Calculated properties

aminated monoclinic HfO2(001), with 3.8 bridging NH2 and 3.8 bridging OH per nm², reaction HfCl4 → HfCl3* + Cl*, 1.06 nm² cell, gas at 10 Pa | transition-state theory on HSE06-D3(BJ)//r2SCAN+rVV10 (remark: r2SCAN+rVV10 missed its lab check on sticking probabilities; a lower path may exist; the product can fall back, so it assumes a further step that takes 1 s; the slab has a lower form; with estimated vibrations) | base-10 logarithm of the per-site net rate in s⁻¹ at 150 °C, assuming no competing reactions -7.7 | base-10 logarithm of the per-site net rate in s⁻¹ at 250 °C, assuming no competing reactions -5.4 | base-10 logarithm of the per-site net rate in s⁻¹ at 350 °C, assuming no competing reactions -4.6 | base-10 logarithm of the per-site net rate in s⁻¹ at 450 °C, assuming no competing reactions -4.0
clean Cu(111) vs. SiOCH modelled as methylated a-SiO₂ with 2.8 Si-CH₃/nm² and 1.4 OH/nm², initial uptake of dimethylbis(methylcyclopentadienyl)hafnium with no inhibitor, precursor gas at 10 Pa | transition-state theory on optB88-vdW//r2SCAN+rVV10 (no better than guessing on published processes) (remark: r2SCAN+rVV10 missed its lab check on sticking probabilities; first steps on ideal surfaces, not a film's selectivity; one patch of a glass that a learned potential made; the limits are for a further step that takes 1 s or no time; the slab may have a lower form; this approach missed its lab check on selectivity; uptake on Cu(111) may be too high) | lower limit of log10 of the uptake-rate ratio Cu(111)/SiOCH at 150 °C -8.8 | lower limit of log10 of the uptake-rate ratio Cu(111)/SiOCH at 250 °C -7.0 | lower limit of log10 of the uptake-rate ratio Cu(111)/SiOCH at 350 °C -5.5 | log10(uptake rate on Cu(111) / uptake rate on SiOCH) at 150 °C, upper limit -5.3 | log10(uptake rate on Cu(111) / uptake rate on SiOCH) at 250 °C, upper limit -4.5 | log10(uptake rate on Cu(111) / uptake rate on SiOCH) at 350 °C, upper limit -3.8
clean CoSi₂(111) surface with Si-Co-Si trilayer termination, reaction [C4H9S]* + MoCl5 → Cl* + [C4H9S]MoCl4 at a full inhibitor layer of butanethiol (bound by BuSH → C4H9S* + H*; 3.6 per nm²), 1.10 nm² periodic slab, gas held at 10 Pa | transition-state theory on rev-vdW-DF2//r2SCAN+rVV10 (remark: not checked against measurements; each molecule is taken to wait as the bound ion; with estimated vibrations) | decadic logarithm of the reaction probability per incident molecule at 400 °C -9.7
pristine TiN(100), reaction [C12H28NSi]* + Ru(EtCp)2 → EtCp* + [C12H28NSi]Ru(EtCp)* (Ru(EtCp)2 = bis(ethylcyclopentadienyl)ruthenium) at a full inhibitor layer of (dimethylamino)dimethyl(octyl)silane (bound by SiMe2(nOct)(NMe2) → SiC12H28N* + ½ H2; 1.1 per nm²), 1.78 nm² periodic slab, gas held at 10 Pa | transition-state theory on rev-vdW-DF2//r2SCAN+rVV10 (remark: not checked against measurements; from a constrained structure, not a true saddle; its electronic state is in doubt; with estimated vibrations) | log10 of the forward rate constant from the adsorbed state (s⁻¹) at 250 °C -35.9
α-cristobalite SiO₂(101) with a surface Si-H density of 4.9 nm⁻², (cyclopentadienyl)tris(dimethylamido)hafnium adsorbed, 1.63 nm² periodic slab, gas held at 10 Pa | transition-state theory on optB88-vdW//r2SCAN+rVV10 (remark: not checked against measurements) | log10 of the fractional coverage of physisorbed or chemisorbed intact molecules in equilibrium with the gas at 250 °C, not counting reactions -7.8
hydroxylated rutile SnO2(110), with 4.7 terminal OH and 4.7 bridging OH per nm², reaction O-H* + MoCl5 → O-MoCl4* + HCl at a full inhibitor layer of (dimethylamino)trimethylsilane (bound by SiMe3(NMe2) + H* → SiC3H9* + C2H7N; 2.3 per nm²), less one molecule per cell,, 1.29 nm² cell | r2SCAN+rVV10 (remark: sensitive to the slab's thickness) | Bader charge of the reacting O atom at the transition state -1.09 e | Bader charge of the reacting H atom at the transition state 0.52 e | Bader charge of the reacting Mo atom at the transition state 2.22 e | Bader charge of the reacting Cl atom at the transition state -0.51 e
clean Cu(111), reaction [C2H3O2]* + HfCp2Me2 → Me* + [C2H3O2]Hf(C5H5)2Me* (HfCp2Me2 = bis(cyclopentadienyl)dimethylhafnium) at a full inhibitor layer of acetic acid (bound by AcOH → C2H3O2* + ½ H2; 6.7 per nm²), 1.48 nm² periodic slab, gas held at 10 Pa | transition-state theory on optB88-vdW//r2SCAN+rVV10 (remark: not checked against measurements; a product has no bond to the surface, and might desorb; with estimated vibrations) | log10(k_rev/s⁻¹) at 250 °C -7.4
Si(100)-(2×1) with one Si–NH₂ and one Si–H per dimer and all Si–NH₂ sites along the same edge of the row, reaction Si-H* + HfCl4 → Si-HfCl3* + HCl, A = 1.18 nm² per cell | optB88-vdW//r2SCAN+rVV10 (remark: r2SCAN+rVV10 missed its lab check on barriers) | activation barrier from the adsorbed state 2.19 eV | apparent barrier (transition state vs. separated reactants) 0.42 eV